Within SevenNet-0 (machine-learned potential), trigonal SrAg2Se2 (P-3m1) is found to have a Voigt–Reuss–Hill shear modulus of 14.54 GPa, an aggregate Young's modulus Y (VRH) of 39.47 GPa, an elastic stiffness c11 of 68.32 GPa, an elastic stiffness c12 of 33.61 GPa, an elastic stiffness c13 of 35.61 GPa and an elastic stiffness c33 of 68.13 GPa.

Within AM05, BaCa3Se4 (P4/mmm) (at 4 GPa) is found to have a mean atomic volume of 26.6 Å³/atom.